scandium niobium fluoride (Sc2Nb2F13) (P-1, no. 2), element: F, temperature: 800, vacancies: 0 / PET-OMat corrected by r²SCAN, by classical dynamics (remark: an upper limit, from simulated cells that differ widely) / logarithm of the fluorine ion conductivity (or its upper limit) in the pristine crystal at 800 K: -1.09 log₁₀ of S/cm